1. InGeMoO6 (P4_2nm): r2SCAN+U V_zz at the In nucleus -7.35 ×10²¹ V/m², In-site field-gradient asymmetry parameter 0.94, unsigned quadrupole coupling constant (QCC) of In 137 MHz, highest ν_NQR(In) 21.1 MHz, V_zz at the Ge nucleus -4.92 ×10²¹ V/m², Ge-site field-gradient asymmetry parameter 0.70
2. Y2ScSbO7 (Imma): r2SCAN single-crystal elastic constant C11 296 GPa, single-crystal elastic constant C12 119 GPa, single-crystal elastic constant C13 101 GPa, single-crystal elastic constant C22 333 GPa, single-crystal elastic constant C23 117 GPa, single-crystal elastic constant C33 322 GPa
3. Cs3PbCd2Cl9 (P-3m1): r2SCAN+rVV10 number of 5p electrons per cesium atom in filled states 6.0, centroid of the occupied Cs 5p PDOS (E_VBM = 0) -6.92 eV, number of 6s electrons per lead atom in filled states 1.9, centroid of the occupied Pb 6s PDOS (E_VBM = 0) -6.00 eV, number of 6p electrons per lead atom in filled states 1.3, number of 4d electrons per cadmium atom in filled states 10
4. Na2AgScCl6 (R3): r2SCAN+rVV10 energy offset between the first and second valence bands 0.00 eV
5. Eu2O2(CN2) (P-3m1): r2SCAN Im ε_inter at ħω = 3 eV 0.38, Im ε_inter at ħω = 5 eV 1.8
6. Mg3Co2Ga (Fd-3m): r2SCAN magnetic moment 0.20 μ_B/atom
7. FeGaCm3S7 (P6_3): r2SCAN number of 3d electrons per iron atom in filled states 6.4, centroid of the occupied Fe 3d PDOS (E_VBM = 0) -3.24 eV, number of 4s electrons per gallium atom in filled states 0.9, centroid of the occupied Ga 4s PDOS (E_VBM = 0) -8.56 eV, number of 4p electrons per gallium atom in filled states 1.7, Cm 6d orbital occupancy per atom 1.9
8. YbNi2B2C (I4/mmm): r2SCAN density of electronic states at ε_F 0.45 per eV per atom
9. K2B2S5 (Pnma): HSE06 theoretical smallest valence-to-conduction band separation at the same k-point 3.89 eV, theoretical band gap with SOC 3.89 eV
10. Y2Ir2Cu (C2/c): r2SCAN number of 4d electrons per yttrium atom in filled states 2.0, centroid of the occupied Y 4d PDOS (E_F = 0) -2.68 eV, number of 5d electrons per iridium atom in filled states 8.2, centroid of the occupied Ir 5d PDOS (E_F = 0) -2.61 eV, number of 3d electrons per copper atom in filled states 9.7, centroid of the occupied Cu 3d PDOS (E_F = 0) -2.83 eV
11. Ca2BiH (P4/nmm): HSE06 theoretical smallest valence-to-conduction band separation at the same k-point 1.78 eV, theoretical band gap with SOC 0.46 eV, theoretical smallest same-k valence-to-conduction gap with SOC 1.39 eV
12. C2HN3PbS (Pbca): r2SCAN+rVV10 mean atoms-in-molecules (AIM) basin volume for Pb 24.9 Å^3, mean atoms-in-molecules (AIM) basin volume for C 8.3 Å^3, mean atoms-in-molecules (AIM) basin volume for N 14.1 Å^3, mean atoms-in-molecules (AIM) basin volume for H 5.8 Å^3, mean atoms-in-molecules (AIM) basin volume for S 27.1 Å^3
13. Rb2PtI4Br2 (I4/mmm): r2SCAN+SOC spin splitting of the valence band 0.00 meV, k-linear spin-splitting coefficient of the valence band 0.00 eV Å, spin splitting Δ_CB 0.00 meV, coefficient α of the linear-in-k spin splitting in the conduction band 0.00 eV Å
14. PbMnO(BO3) (Pnma): r2SCAN+U electron effective mass for density of states calculations 1.4 m0, conduction-band effective DOS at 300 K 4.1e+19 cm^-3, separation between the lowest conduction band and the next one of the same spin 0.00 eV, energy separation to the opposite-spin conduction band minimum 1.17 eV, hole effective mass m_p* 1.5 m0, hole density-of-states effective mass 0.96 m0
15. Ca2NiCuAs2 (P-6m2): r2SCAN mean atoms-in-molecules (AIM) basin volume for Ca 13.7 Å^3, mean atoms-in-molecules (AIM) basin volume for Ni 17.9 Å^3, mean atoms-in-molecules (AIM) basin volume for Cu 17.2 Å^3, mean atoms-in-molecules (AIM) basin volume for As 27.6 Å^3
16. Sc3ZrO6 (P2_1/m): r2SCAN mean atoms-in-molecules (AIM) basin volume for Sc 8.4 Å^3, mean atoms-in-molecules (AIM) basin volume for Zr 11.2 Å^3, mean atoms-in-molecules (AIM) basin volume for O 12.4 Å^3